Computed values

Ta3Sn (Pm-3n)
functional: DFT-r2SCAN
reflectivity at 450 nm: 51 %
reflectivity at 550 nm: 55 %
reflectivity at 633 nm: 57 %
reflectivity at 650 nm: 57 %

BaGdAuTe$_3$ (Cmcm, No. 63)
functional: r2SCAN+rVV10 shifted to the HSE06 gap
n$_a$(589 nm): 3.51
n$_b$(589 nm): 3.47
real part of the refractive index for E ∥ c at 589 nm: 3.67

LaRuGa5 (P4/mmm)
functional: DFT-r2SCAN
ε$_1$ at 633 nm: 0.47
imaginary permittivity ε″ at 633 nm: 18

AgTi$_2$Te$_4$ (P2/m, No. 10)
functional: r2SCAN+rVV10
Ag 4d orbital occupancy per atom: 9.9
occupied Ag 4d band center relative to the Fermi level: -4.79 eV
Ti 3d orbital occupancy per atom: 2.8
occupied Ti 3d band center relative to the Fermi level: -2.28 eV
Te 5s orbital occupancy per atom: 1.8
occupied Te 5s band center relative to the Fermi level: -11.57 eV

Zr$_6$WGa$_2$ (P-62m, No. 189)
functional: DFT-r2SCAN
remark: metallic, and in good metals electrons carry most of the heat
bulk-to-shear modulus ratio: 2.72
longitudinal speed of sound: 4.65 km/s
shear-wave speed c$_s$: 2.31 km/s
average sound speed v$_{avg}$: 2.59 km/s
Debye temp.: 280 K
κ$_L$,min: 0.68 W/mK

CaBi$_5$ (Cmmm, No. 65)
functional: r2SCAN+rVV10
calculated electronic band gap: 0.00 eV

Ti4CoRh (P4/mmm)
functional: DFT-r2SCAN
calculated electronic band gap: 0.00 eV

NiPt3Al2 (Cmmm)
functional: DFT-r2SCAN
shear modulus of elasticity: 80.3 GPa
E: 215 GPa
Poisson's ratio ν: 0.34
density: 14.1 g cm⁻³
K: 222 GPa
universal anisotropy factor A$_U$: 0.95